Simulation summary

With HSE06+D3, we obtain for β-O (R-3m) (+1% biaxial strain in the (0001) plane) (remark: doubtful: two programs disagree under rVV10) a hole eff. mass (directional harmonic avg.) of 4.947 m_e.